Computed values

Within r2SCAN+rVV10, rhombohedral TaMo2Se4S2 [R3m] is found to have a stiffness matrix element C11 of 193 GPa, a stiffness matrix element C12 of 54.2 GPa, a stiffness matrix element C13 of 10.9 GPa, a stiffness matrix element C33 of 50.5 GPa, a stiffness matrix element C44 of 13.6 GPa and a stiffness matrix element C14 of 1.0 GPa.

orthorhombic Pr3Au6Sn5 intermetallic [Pmmn] was studied in r²SCAN, where its average volume of praseodymium atoms by Bader partitioning equals 21.6 Å^3, its average volume of gold atoms by Bader partitioning equals 24.7 Å^3 and its average volume of tin atoms by Bader partitioning equals 22.6 Å^3.

Within r²SCAN, MoCo [R-3m] is found to have a saturation magnetization of 0.52 T and a spin polarization at the Fermi level of -4 %.

Within r²SCAN, TiVSb [I4/mmm] is found to have a minimum V–Sb interatomic distance of 2.77 Å and a minimum Ti–Sb interatomic distance of 2.80 Å.

Within r2SCAN+rVV10, monoclinic lithium scandium chloride (LiScCl4) [P2/m] is found to have an atomic volume of 22 Å³/atom.

monoclinic MgZr2Nb intermetallic [C2/m] was studied in r²SCAN, where its product of resistivity and electron mean free path along the least favourable axis equals 16.1 ×10⁻¹⁶ Ω m².

monoclinic CuBF4 [P21/c] was studied in r²SCAN, where its splitting of the top two valence bands equals 0.00 eV.

Within r²SCAN, rhombohedral lithium zinc fluoride (LiZnF3) [R3c] is found to have a ΔHf of -2.8 eV per atom.